DFT-PBEsol run on rhombohedral Zn4CdS3Te2 in No. 160 finished: ΔEf = -0.57 eV per atom
DFT (r2SCAN) run on rhombohedral NbZrHfN2 in No. 160 finished: theoretical VBM–CBM gap = 0.00 eV
DFT-PBEsol run on tetragonal Al2Rh3Fe in No. 123, under uniaxial strain of +3% in the [100] direction, other dimensions fixed finished: density of states N(E) averaged over approximately EF ± 0.2 eV = 0.553 states/eV per atom, spin polarization near EF = -62.31 %, largest local magnetic moment (spin contribution) = 3.209 Bohr magnetons, E(ε) − E(0) = 10.35 meV atom⁻¹, uniaxial stress σ (positive in tension) = 7.881 GPa
SCAN run on rhombohedral perovskite CuLaO3, (10-10)-plane biaxial strain: -1.5% finished: density of states N(E) averaged over approximately EF ± 0.2 eV = 0.252 states/eV per atom
hybrid DFT (HSE06) run on orthorhombic ZnCd3Te3S in No. 25, +1% [001] uniaxial strain finished: length of lattice vector a = 4.392 Å, unit cell dimension b = 8.963 Å, c-axis lattice parameter = 6.298 Å, volumetric mass density = 5.476 g/cm3, average nearest-neighbor distance = 2.636 Å, shortest S–neighbor distance in the first coordination shell = 2.503 Å
DFT (r2SCAN) run on InAl2P3 in I-4m2, +3% uniaxial strain along [001], other dimensions held finished: theoretical VBM–CBM gap = 1.83 eV
DFT (r2SCAN) run on tetragonal AgAuPtY in No. 119, -0.5% [001] uniaxial strain finished: length of lattice vector a = 4.235 Å, c-axis lattice parameter = 8.374 Å, volumetric mass density = 13.02 g/cm3, average nearest-neighbor distance = 2.978 Å, shortest Ag–neighbor distance in the first coordination shell = 2.978 Å, largest Ag–ligand distance in the first coordination shell = 2.994 Å
vdW-DF3-opt2 run on trigonal CdSnTe2 in No. 156 (remark: without LO-TO splitting) finished: top zone-centre optical mode = 168 cm-1
DFT-PBEsol run on Sr5CdO6 in C2/m (remark: without LO-TO splitting) finished: top zone-centre optical mode = 432 cm-1
hybrid DFT (HSE06) run on orthorhombic BiIn6Ba2Sb in No. 38 finished: density of states N(E) averaged over approximately EF ± 0.2 eV = 0.339 states/eV per atom
DFT (LDA) run on orthorhombic Cd3MgS2Te2 in No. 38 finished: theoretical VBM–CBM gap = 0.64 eV
hybrid DFT (HSE06) run on rhombohedral BeCs4As2 in No. 166 finished: ΔEf = -0.46 eV per atom